crystal & symmetry & functional & remark & energy relative to the composition-weighted average of Au5Sn and Cu5Sn in their R32 forms [meV/atom] \\
\hline
Au2 Cu3 Sn1 & #5 & HSE & doubtful & -36.47 \\